## reaction Ni(iPr-dad)2(g) + SiH3CH3(g) → NiSi(s) + 11/3 CH3CCH(g) + 2 CH3CN(g) + 2 HCN(g) + 23/3 H2(g), iPr-dad: 1,4-diisopropyl-1,4-diazabutadiene
RPBE//rev-vdW-DF2 results
remark: this method missed its lab check, putting depositions too far uphill
electronic reaction energy ΔEr: 10.84 eV
free energy change of the reaction at 200 °C, 1 bar of each gas: -0.75 eV
free energy change of the reaction at 300 °C, 1 bar of each gas: -2.75 eV
free energy change of the reaction at 400 °C, 1 bar of each gas: -4.76 eV

## reaction NbH3Cp2(g) + 2 Si2H6(g) → NbSi2(s) + 2 cyclo[CH(SiH3)CHCHCHCH](g) + 9/2 H2(g)
optB88-vdW//rev-vdW-DF2 results
remark: this method missed its lab check, putting depositions too far uphill
electronic reaction energy ΔEr: -0.72 eV
free energy change of the reaction at 200 °C, 1 bar of each gas: -2.79 eV
free energy change of the reaction at 300 °C, 1 bar of each gas: -3.19 eV
free energy change of the reaction at 400 °C, 1 bar of each gas: -3.59 eV

## reaction MoH2Cp2(g) + 5/6 (CH3)3CNH2(g) → Mo(s) + 7/3 cyclo[CH2CH2CH2CHCH](g) + 5/6 CH3CN(g)
rev-vdW-DF2 results
remark: this method missed its lab check, putting depositions too far uphill
electronic reaction energy ΔEr: 0.10 eV
free energy change of the reaction at 200 °C, 1 bar of each gas: -0.95 eV
free energy change of the reaction at 300 °C, 1 bar of each gas: -1.18 eV
free energy change of the reaction at 400 °C, 1 bar of each gas: -1.41 eV

## the reaction Ru(CH2CHCHCH2)(CO)3(g) + 11 O3(g) → Ru(s) + 4 CO2(g) + 3 CO(g) + 11 O2(g) + 3 H2O(g)
rev-vdW-DF2 results
remark: this method missed its lab check, putting depositions too far uphill
electronic reaction energy ΔEr: -35.18 eV
free energy change of the reaction at 200 °C, 1 bar of each gas: -41.30 eV
free energy change of the reaction at 300 °C, 1 bar of each gas: -42.58 eV
free energy change of the reaction at 400 °C, 1 bar of each gas: -43.83 eV

## reaction Mo(N(CH3)2)4(g) + 4 SiH2I2(g) → MoSi2(s) + 2 SiI4(g) + 4 CH3NCH2(g) + 6 H2(g)
r2SCAN+rVV10//rev-vdW-DF2 results
remark: this method missed its lab check, putting depositions too far uphill
electronic reaction energy ΔEr: 1.99 eV
free energy change of the reaction at 200 °C, 1 bar of each gas: -2.86 eV
free energy change of the reaction at 300 °C, 1 bar of each gas: -3.70 eV
free energy change of the reaction at 400 °C, 1 bar of each gas: -4.56 eV

## the reaction Ir(acac)3(g) + 69/2 O3(g) → Ir(s) + 15 CO2(g) + 69/2 O2(g) + 21/2 H2O(g), acac: acetylacetonate
r2SCAN+rVV10//rev-vdW-DF2 results
remark: this method missed its lab check, putting depositions too far uphill
electronic reaction energy ΔEr: -132.42 eV
free energy change of the reaction at 200 °C, 1 bar of each gas: -149.04 eV
free energy change of the reaction at 300 °C, 1 bar of each gas: -152.58 eV
free energy change of the reaction at 400 °C, 1 bar of each gas: -156.03 eV

## the reaction 7/2 [AlH(CH3)2]2(g) + 1/3 [CuCl]3(g) → CuAl2(s) + 4 Al(CH3)3(g) + Al(CH3)2Cl(g) + 7/2 H2(g)
RPBE//rev-vdW-DF2 results
remark: this method missed its lab check, putting depositions too far uphill
electronic reaction energy ΔEr: 0.25 eV
free energy change of the reaction at 200 °C, 1 bar of each gas: -3.14 eV
free energy change of the reaction at 300 °C, 1 bar of each gas: -3.78 eV
free energy change of the reaction at 400 °C, 1 bar of each gas: -4.43 eV

## the reaction 3 Mo(s) + SiH4(g) → Mo3Si(s) + 2 H2(g)
rev-vdW-DF2 results
remark: not checked against measurements
electronic reaction energy ΔEr: -1.44 eV
free energy change of the reaction at 200 °C, 1 bar of each gas: -1.94 eV
free energy change of the reaction at 300 °C, 1 bar of each gas: -2.03 eV
free energy change of the reaction at 400 °C, 1 bar of each gas: -2.13 eV

## reaction 2 Rh(C2H4)2Cp(g) + 9 AlH3(N(CH3)3)(g) → Rh2Al9(s) + 2 CpH(g) + 9 N(CH3)3(g) + 4 C2H4(g) + 25/2 H2(g)
rev-vdW-DF2 results
remark: this method missed its lab check, putting depositions too far uphill
electronic reaction energy ΔEr: -4.71 eV
free energy change of the reaction at 200 °C, 1 bar of each gas: -15.23 eV
free energy change of the reaction at 300 °C, 1 bar of each gas: -17.29 eV
free energy change of the reaction at 400 °C, 1 bar of each gas: -19.35 eV

## reaction Rh(acac)(cod)(g) + 63/2 O3(g) → Rh(s) + 11 CO2(g) + 2 CO(g) + 63/2 O2(g) + 19/2 H2O(g), acac: acetylacetonate, cod: 1,5-cyclooctadiene
RPBE//rev-vdW-DF2 results
remark: this method missed its lab check, putting depositions too far uphill
electronic reaction energy ΔEr: -109.01 eV
free energy change of the reaction at 200 °C, 1 bar of each gas: -123.95 eV
free energy change of the reaction at 300 °C, 1 bar of each gas: -127.13 eV
free energy change of the reaction at 400 °C, 1 bar of each gas: -130.24 eV

## the reaction Ni(dmap)2(g) + 2 SiH4(g) → NiSi2(s) + 2 CH3CHCHN(CH3)CH3(g) + 3 H2(g) + 2 H2O(g), dmap: 1-dimethylamino-2-propoxide
rev-vdW-DF2 results
remark: this method missed its lab check, putting depositions too far uphill
electronic reaction energy ΔEr: -1.26 eV
free energy change of the reaction at 200 °C, 1 bar of each gas: -4.43 eV
free energy change of the reaction at 300 °C, 1 bar of each gas: -5.07 eV
free energy change of the reaction at 400 °C, 1 bar of each gas: -5.70 eV

## reaction Co(CO)3(NO)(g) + 2 SiH4(g) → CoSi2(s) + 3 CO(g) + 4 H2(g) + NO(g)
RPBE//rev-vdW-DF2 results
remark: this method missed its lab check, putting depositions too far uphill
electronic reaction energy ΔEr: 2.27 eV
free energy change of the reaction at 200 °C, 1 bar of each gas: -0.95 eV
free energy change of the reaction at 300 °C, 1 bar of each gas: -1.55 eV
free energy change of the reaction at 400 °C, 1 bar of each gas: -2.15 eV